First-principles data

Calculations on CaLaN4 in C2 with HSE06 yield an average DOS within approximately ±0.4 eV of the Fermi level of 0.366 states/eV per atom.